decomposition of surface-bound O2 to 2 surface-bound oxygen atoms on Rh(111) already carrying 6.0 O per nm², 1.01 nm² cell by harmonic transition-state theory on optB88-vdW//rev-vdW-DF2 (remark: the same calculation in rev-vdW-DF2 missed its lab check on clean surfaces' barriers) => base-10 logarithm of the forward reaction rate constant in s⁻¹ at 200 °C 9.0, base-10 logarithm of the forward reaction rate constant in s⁻¹ at 300 °C 9.7, base-10 logarithm of the forward reaction rate constant in s⁻¹ at 400 °C 10.2, log10 kb (s⁻¹ per site, unit coverages) at 300 °C -6.9
splitting of chemisorbed SiCl2F into adsorbed SiClF and a chlorine adatom on Si-terminated NiSi2(111) by harmonic transition-state theory on r2SCAN+rVV10//rev-vdW-DF2 (remark: the same calculation in rev-vdW-DF2 missed its lab check on barriers) => base-10 logarithm of the forward reaction rate constant in s⁻¹ at 200 °C 2.6, base-10 logarithm of the forward reaction rate constant in s⁻¹ at 300 °C 4.4, base-10 logarithm of the forward reaction rate constant in s⁻¹ at 400 °C 5.6, log10 kb (s⁻¹ per site, unit coverages) at 300 °C 5.9
the reaction AlHCl2* → AlHCl* + Cl* on Mo(110) by harmonic transition-state theory on optB88-vdW//rev-vdW-DF2 (remark: the same calculation in rev-vdW-DF2 missed its lab check on barriers; no saddle was found on the path) => base-10 logarithm of the forward reaction rate constant in s⁻¹ at 200 °C 13.0, base-10 logarithm of the forward reaction rate constant in s⁻¹ at 300 °C 13.1, base-10 logarithm of the forward reaction rate constant in s⁻¹ at 400 °C 13.1, log10 kb (s⁻¹ per site, unit coverages) at 300 °C 7.0, log10 γ at 300 °C, γ = reaction probability per gas-surface collision 0.0
bond scission of adsorbed Mo(C6H6)2 that gives Mo(C6H6)* and C6H6* on Si-terminated MoSi2(112) with the tetragonal crystal structure by harmonic transition-state theory on r2SCAN+rVV10//rev-vdW-DF2 (remark: the same calculation in rev-vdW-DF2 missed its lab check on barriers; the path may rise further; only an estimate, as no saddle converged) => base-10 logarithm of the forward reaction rate constant in s⁻¹ at 200 °C -8.7, base-10 logarithm of the forward reaction rate constant in s⁻¹ at 300 °C -4.9, base-10 logarithm of the forward reaction rate constant in s⁻¹ at 400 °C -2.2, log10 kb (s⁻¹ per site, unit coverages) at 300 °C -34.3, log10 γ at 300 °C, γ = reaction probability per gas-surface collision -12.6
splitting of surface-bound Mo(NH3)Cl3 into surface-bound Mo(NH3)Cl2 and one chlorine adatom on the (001) face of beta-Mo2N terminated by molybdenum and nitrogen by harmonic transition-state theory on RPBE//rev-vdW-DF2 => base-10 logarithm of the forward reaction rate constant in s⁻¹ at 200 °C 12.6, base-10 logarithm of the forward reaction rate constant in s⁻¹ at 300 °C 12.6, base-10 logarithm of the forward reaction rate constant in s⁻¹ at 400 °C 12.6, log10 kb (s⁻¹ per site, unit coverages) at 300 °C 10.2
reaction chd* → cyclo[CH2CHCHCHCHCH]* + H* on Si-terminated Mo5Si3(110), chd: 1,3-cyclohexadiene by harmonic transition-state theory on RPBE//rev-vdW-DF2 (remark: the barrier may be too low, as DFT didn't follow the whole path) => base-10 logarithm of the forward reaction rate constant in s⁻¹ at 200 °C 5.3, base-10 logarithm of the forward reaction rate constant in s⁻¹ at 300 °C 6.7, base-10 logarithm of the forward reaction rate constant in s⁻¹ at 400 °C 7.7, log10 kb (s⁻¹ per site, unit coverages) at 300 °C 8.4, log10 γ at 300 °C, γ = reaction probability per gas-surface collision -8.1
reaction Ti(N(CH3)2)Cl2* → Ti(N(CH3)2)Cl* + Cl* on Al-terminated Al3Ti(110) by harmonic transition-state theory on RPBE//rev-vdW-DF2 => base-10 logarithm of the forward reaction rate constant in s⁻¹ at 200 °C 8.1, base-10 logarithm of the forward reaction rate constant in s⁻¹ at 300 °C 8.8, base-10 logarithm of the forward reaction rate constant in s⁻¹ at 400 °C 9.4
decomposition of surface-bound Ir(CH2CHCH2) to surface-bound Ir(CH2CHCH) and hydrogen adatom on Ir(211) by harmonic transition-state theory on optB88-vdW//rev-vdW-DF2 (remark: the same calculation in rev-vdW-DF2 missed its lab check on barriers) => base-10 logarithm of the forward reaction rate constant in s⁻¹ at 200 °C 8.4, base-10 logarithm of the forward reaction rate constant in s⁻¹ at 300 °C 9.2, base-10 logarithm of the forward reaction rate constant in s⁻¹ at 400 °C 9.7, log10 kb (s⁻¹ per site, unit coverages) at 300 °C 5.9
SiN(C(CH3)(NCH3))(CH3)* → Me-amd* + Si* on Ru(10-11), Me-amd: N,N'-dimethylacetamidinate by harmonic transition-state theory on rev-vdW-DF2 (remark: this method missed its lab check on barriers) => base-10 logarithm of the forward reaction rate constant in s⁻¹ at 200 °C 6.2, base-10 logarithm of the forward reaction rate constant in s⁻¹ at 300 °C 7.5, base-10 logarithm of the forward reaction rate constant in s⁻¹ at 400 °C 8.5, log10 kb (s⁻¹ per site, unit coverages) at 300 °C 3.9
elementary step SiBr2CH3* + * → SiBrCH3* + Br* on C54-TiSi2(111) with Si termination by harmonic transition-state theory on rev-vdW-DF2 (remark: this method missed its lab check on barriers) => base-10 logarithm of the forward reaction rate constant in s⁻¹ at 200 °C 11.6, base-10 logarithm of the forward reaction rate constant in s⁻¹ at 300 °C 11.8, base-10 logarithm of the forward reaction rate constant in s⁻¹ at 400 °C 11.9, log10 kb (s⁻¹ per site, unit coverages) at 300 °C 10.9
CoI_ads → Co_ads + I_ads on CoSi2(111), Si-terminated by harmonic transition-state theory on r2SCAN+rVV10//rev-vdW-DF2 (remark: the same calculation in rev-vdW-DF2 missed its lab check on barriers) => base-10 logarithm of the forward reaction rate constant in s⁻¹ at 200 °C 8.8, base-10 logarithm of the forward reaction rate constant in s⁻¹ at 300 °C 9.4, base-10 logarithm of the forward reaction rate constant in s⁻¹ at 400 °C 9.8, log10 kb (s⁻¹ per site, unit coverages) at 300 °C 6.3
Zn(C2H5)* dissociation into Zn* and C2H5* on W(110) by harmonic transition-state theory on r2SCAN+rVV10//rev-vdW-DF2 (remark: the same calculation in rev-vdW-DF2 missed its lab check on barriers) => base-10 logarithm of the forward reaction rate constant in s⁻¹ at 200 °C 10.6, base-10 logarithm of the forward reaction rate constant in s⁻¹ at 300 °C 10.8, base-10 logarithm of the forward reaction rate constant in s⁻¹ at 400 °C 10.9, log10 kb (s⁻¹ per site, unit coverages) at 300 °C 4.5
dissociation step *CH3C(C)CH → *CH3CC + *CH on the (111) facet of Ni by harmonic transition-state theory on rev-vdW-DF2 (remark: this method missed its lab check on barriers) => base-10 logarithm of the forward reaction rate constant in s⁻¹ at 200 °C 3.4, base-10 logarithm of the forward reaction rate constant in s⁻¹ at 300 °C 5.1, base-10 logarithm of the forward reaction rate constant in s⁻¹ at 400 °C 6.3, log10 kb (s⁻¹ per site, unit coverages) at 300 °C 4.3
CH3CH(CH3)NCHCHNC(CH)CH3* dissociation to CH3CH(CH3)NCCHNC(CH)CH3* + H* on the CoAl(110) surface exposing both Al and Co by harmonic transition-state theory on r2SCAN+rVV10//rev-vdW-DF2 (remark: the same calculation in rev-vdW-DF2 missed its lab check on barriers; the program warned about an electronic state; the slab's lower magnetic state isn't used) => base-10 logarithm of the forward reaction rate constant in s⁻¹ at 200 °C 6.5, base-10 logarithm of the forward reaction rate constant in s⁻¹ at 300 °C 7.7, base-10 logarithm of the forward reaction rate constant in s⁻¹ at 400 °C 8.6, log10 kb (s⁻¹ per site, unit coverages) at 300 °C 1.7
splitting of chemisorbed SiHI into adsorbed SiI and a hydrogen adatom on Si-terminated NbSi2(10-12) by harmonic transition-state theory on RPBE//rev-vdW-DF2 => base-10 logarithm of the forward reaction rate constant in s⁻¹ at 200 °C 13.0, base-10 logarithm of the forward reaction rate constant in s⁻¹ at 300 °C 13.1, base-10 logarithm of the forward reaction rate constant in s⁻¹ at 400 °C 13.1
CH3CHCHC(CH3)O* dissociation to CH3CCHC(CH3)O* + H* on the RhAl(110) surface exposing both Al and Rh by harmonic transition-state theory on RPBE//rev-vdW-DF2 => base-10 logarithm of the forward reaction rate constant in s⁻¹ at 200 °C 5.7, base-10 logarithm of the forward reaction rate constant in s⁻¹ at 300 °C 7.1, base-10 logarithm of the forward reaction rate constant in s⁻¹ at 400 °C 8.0, log10 kb (s⁻¹ per site, unit coverages) at 300 °C 7.7, log10 γ at 300 °C, γ = reaction probability per gas-surface collision -10.5
reaction Ta((CH3)3CN)(N(CH3)2)3* → Ta(N(CH3)2)3* + (CH3)3CN* on Si-terminated TaSi2(10-12) by harmonic transition-state theory on optB88-vdW//rev-vdW-DF2 (remark: the same calculation in rev-vdW-DF2 missed its lab check on barriers) => base-10 logarithm of the forward reaction rate constant in s⁻¹ at 200 °C -0.5, base-10 logarithm of the forward reaction rate constant in s⁻¹ at 300 °C 1.7, base-10 logarithm of the forward reaction rate constant in s⁻¹ at 400 °C 3.3, log10 kb (s⁻¹ per site, unit coverages) at 300 °C -9.7, log10 γ at 300 °C, γ = reaction probability per gas-surface collision -0.5
Ta(NH3)I4* decomposition to TaI4* and NH3* over the N-terminated (10-11) facet of epsilon-TaN by harmonic transition-state theory on RPBE//rev-vdW-DF2 => base-10 logarithm of the forward reaction rate constant in s⁻¹ at 200 °C 9.9, base-10 logarithm of the forward reaction rate constant in s⁻¹ at 300 °C 10.6, base-10 logarithm of the forward reaction rate constant in s⁻¹ at 400 °C 11.1, log10 kb (s⁻¹ per site, unit coverages) at 300 °C 4.8
CH3C(CH2)O* dissociation to CH3C(CH)O* + H* on the TiN(100) surface exposing both N and Ti by harmonic transition-state theory on optB88-vdW//rev-vdW-DF2 (remark: the same calculation in rev-vdW-DF2 missed its lab check on barriers) => base-10 logarithm of the forward reaction rate constant in s⁻¹ at 200 °C -1.2, base-10 logarithm of the forward reaction rate constant in s⁻¹ at 300 °C 1.2, base-10 logarithm of the forward reaction rate constant in s⁻¹ at 400 °C 2.9, log10 kb (s⁻¹ per site, unit coverages) at 300 °C 8.7
the reaction C2H5* → CH3* + CH2* on Al/Ir-terminated IrAl(110) by harmonic transition-state theory on rev-vdW-DF2 (remark: this method missed its lab check on barriers) => base-10 logarithm of the forward reaction rate constant in s⁻¹ at 200 °C -3.4, base-10 logarithm of the forward reaction rate constant in s⁻¹ at 300 °C -0.6, base-10 logarithm of the forward reaction rate constant in s⁻¹ at 400 °C 1.3, log10 kb (s⁻¹ per site, unit coverages) at 300 °C 1.6
CH3C(O)NCH* + O* → CH3C(O)NC* + OH* on Cu(111) by harmonic transition-state theory on rev-vdW-DF2 (remark: this method missed its lab check on barriers) => log10 of the forward rate coefficient in s⁻¹ per surface site at 200 °C, for unit coverages of the reactants 7.4, log10 of the forward rate coefficient in s⁻¹ per surface site at 300 °C, for unit coverages of the reactants 8.6, log10 of the forward rate coefficient in s⁻¹ per surface site at 400 °C, for unit coverages of the reactants 9.4, log10 kb (s⁻¹ per site, unit coverages) at 300 °C 2.8
the reaction Rh(acac)(CO)2* + H* → Rh(CO)2* + Hacac* on Si-terminated MnP-type RhSi(011) (axes b < a < c), Hacac: acetylacetone (enol), acac: acetylacetonate by harmonic transition-state theory on RPBE//rev-vdW-DF2 (remark: only an estimate, as no saddle converged) => log10 of the forward rate coefficient in s⁻¹ per surface site at 200 °C, for unit coverages of the reactants 6.9, log10 of the forward rate coefficient in s⁻¹ per surface site at 300 °C, for unit coverages of the reactants 8.1, log10 of the forward rate coefficient in s⁻¹ per surface site at 400 °C, for unit coverages of the reactants 8.9, log10 kb (s⁻¹ per site, unit coverages) at 300 °C 4.4
elementary step C2H5* + * → CH3* + CH2* on Al-terminated RuAl(100) by harmonic transition-state theory on RPBE//rev-vdW-DF2 => base-10 logarithm of the forward reaction rate constant in s⁻¹ at 200 °C -10.9, base-10 logarithm of the forward reaction rate constant in s⁻¹ at 300 °C -6.7, base-10 logarithm of the forward reaction rate constant in s⁻¹ at 400 °C -3.6, log10 kb (s⁻¹ per site, unit coverages) at 300 °C -4.4
the reaction SiH* → H* + Si* on Si-terminated HfSi(210) (axes b < c < a) by harmonic transition-state theory on RPBE//rev-vdW-DF2 => base-10 logarithm of the forward reaction rate constant in s⁻¹ at 200 °C 10.1, base-10 logarithm of the forward reaction rate constant in s⁻¹ at 300 °C 10.7, base-10 logarithm of the forward reaction rate constant in s⁻¹ at 400 °C 11.1, log10 kb (s⁻¹ per site, unit coverages) at 300 °C 9.7